First-principles data

Within rev-vdW-DF2//r2SCAN+rVV10, the reaction O-H* + O-SiCl3* → (O)2SiCl2* + HCl (later ligand exchange; following O-H* + SiCl4 → O-SiCl3* + HCl; the grafted Si is bonded to two O of the surface) on hydroxylated monoclinic HfO2(-111), with 2.3 terminal OH and 2.3 bridging OH per nm² (1.31 nm² cell) (remark: r2SCAN+rVV10 missed its lab check on barriers; other bonds change too; the forward barrier counts from a state in which a bond has already changed; the saddle may be that of another motion) is found to have an activation barrier from an intermediate of 1.13 eV and a ΔE‡_rev (from an intermediate) of 0.42 eV.
The Hf_Al–V_N pair in aluminum nitride (in its lowest form at each charge) was studied in r²SCAN (remark: not checked against measurements), where its (0/+) charge transition level above the VBM equals 2.76 eV, its dε(+1/0)/dP, referenced to the VBM equals 2 meV/GPa and its pressure coefficient of the depth of the (+1/0) charge transition level below the conduction band edge equals 40 meV/GPa.
gaseous Bi(OMe)2 (name: dimethoxobismuth) was studied in binary-encounter-Bethe (BEB) theory on G0W0 levels//ωB97X-D3(BJ) (remark: not checked against measurements), where its σ_ion (total, electron impact, 50 eV) equals 14.0 Å², its σ_ion (total, electron impact, 70 eV) equals 14.7 Å², its σ_ion (total, electron impact, 100 eV) equals 14.3 Å², its σ_ion (total, electron impact, 200 eV) equals 11.4 Å², its σ_ion (total, electron impact, 500 eV) equals 6.69 Å² and its σ_ion (total, electron impact, 1000 eV) equals 4.06 Å².
Within r2SCAN+rVV10, the short-circuited TaC(111)/Pca2_1-Hf0.5Zr0.5O2(001)/TaC(111) heterostructure with each electrode terminated by its C plane (8 cation planes thick, ordered alloy, rock-salt TaC strained to fit the film, single domain, polarization counted from cubic fluorite) (remark: not checked against measurements; an electrode reconstructed; an interface reacted) is found to have an Ez in the film (+z along the out-of-plane polarization) of 3.1 MV/cm.